DFT results

| crystal | symmetry | system | functional | remark | net spin magnetization integrated over the cell [μ_B] | largest single-site spin moment (m<sub>max</sub>) [μ_B] |
|---|---|---|---|---|---|---|
| GaB<sub>2</sub>As<sub>3</sub> | #156 | Si<sub>B</sub> (site 1 of 2), 1 in 8 | PBEsol | doubtful | 0.394 | 0.019 |
| Ta<sub>3</sub>NbN<sub>4</sub>O<sub>4</sub> | #8 | Mo<sub>Ta</sub> (site 1 of 3), 1 in 12 | PBEsol+U | - | 1 | 0.662 |
| KH<sub>3</sub>F<sub>4</sub> | #167 | Vac<sub>F</sub><sup>0</sup> (next to 1 H), 32-atom cell | PW91 | - | 1 | 0.818 |
| TiMoN<sub>2</sub> | #156 | Vac<sub>Mo</sub><sup>0</sup> (site 1 of 2), 32-atom cell | PBE | doubtful | 0.003 | 0.001 |
| SnGe2SiO8 | C2 | Sb substituting for Ge, 1 in 4 | PBEsol | - | 1 | 0.216 |
| In<sub>3</sub>GaAl<sub>2</sub>P<sub>6</sub> | #156 | Sn<sub>P</sub> (site 4 of 6), 4.17% Sn | HSEsol | doubtful | 0.000 | 0.000 |
| rock-salt PbTe | #225 | In<sub>Pb</sub>, 1 in 16 | PBE | doubtful | 0.318 | 0.057 |
| B3P2Sb | P3m1 | neutral P vacancy (site 1 of 2), 24-atom cell | PBE+D3(BJ) | - | 1 | 0.838 |
| Al2B3N5 | Cm | neutral N vacancy (site 1 of 5), 30-atom cell | r2SCAN+rVV10 | - | 1 | 0.166 |
| BiSb<sub>3</sub>Se<sub>3</sub>Te<sub>3</sub> | #8 | P<sub>Se</sub> (next to 3 Bi and 3 Sb), 1 in 9 | r2SCAN+rVV10 | doubtful | 0.254 | 0.013 |
| MgZnSSe | #156 | Mg<sub>i</sub><sup>0</sup>, 48-atom cell | PBEsol | - | 0.090 | 0.021 |
| ordered Si<sub>2.5</sub>Ge<sub>0.5</sub>N<sub>4</sub> | #9 | B<sub>Si</sub> (site 2 of 5), 1 in 10 | PBEsol | doubtful: the moment doesn't fit the electron count, so bands are partly filled on this k-mesh | 0.516 | 0.158 |
| ordered Cs<sub>0.25</sub>Rb<sub>0.75</sub>H | #221 | Vac<sub>Rb</sub><sup>0</sup>, 32-atom cell | PBEsol | doubtful: the moment doesn't fit the electron count, so bands are partly filled on this k-mesh | 0.713 | 0.093 |
| ordered W<sub>0.5</sub>Mo<sub>0.5</sub>Se<sub>2</sub> | #187 | Sb<sub>W</sub>, 1 in 4 | HSE06 | - | 1 | 0.263 |
| Sc<sub>2</sub>O<sub>2</sub>S | #194 | Hf<sub>Sc</sub>, 1 in 12 | PBEsol | doubtful | 0.234 | 0.031 |
| rutile-type SiO<sub>2</sub> | - | Vac<sub>Si</sub><sup>0</sup>, 24-atom cell | LDA | doubtful: the moment doesn't fit the electron count, so bands are partly filled on this k-mesh | 2.981 | 0.426 |
| MnBiS<sub>2</sub>Cl | #12 | Bi<sub>Mn</sub><sup>0</sup> (next to 4 Cl and 2 S), 30-atom cell | PBEsol | - | 24 | 4.198 |
| SnSe2 | - | Bi substituting for Sn in a sheet, 25% Bi | HSE03 | doubtful | 0.500 | 0.054 |
| zinc-blende AlAs | #216 | Ge<sub>As</sub>, 1 in 27 | revPBE | doubtful | 0.182 | 0.030 |
| K5CuSb2 | R-3m | Pb substituting for Cu, under +1.2% of biaxial strain in the (0001) plane (on the ordered crystal's own axes), 14.3% Pb | HSE03 | - | 1 | 0.192 |
| GaAl<sub>5</sub>P<sub>3</sub>As<sub>3</sub> | #156 | Zn<sub>Al</sub> (site 3 of 5), 1 in 20 | r2SCAN+rVV10 | doubtful: the moment doesn't fit the electron count, so bands are partly filled on this k-mesh | 0.549 | 0.063 |
| PbSb2O3S3 | Cm | neutral Sb vacancy, 27-atom cell | r2SCAN+rVV10 | - | 1 | 0.223 |
| Sr2MnO4 | I4/mmm | neutral O interstitial, 28-atom cell | PBE | - | 0.000 | 2.515 |
| Sr2ZrTiO6 | I4/m | Sb substituting for Zr, 1 in 4 | PBEsol | doubtful: the moment doesn't fit the electron count, so bands are partly filled on this k-mesh | 0.655 | 0.097 |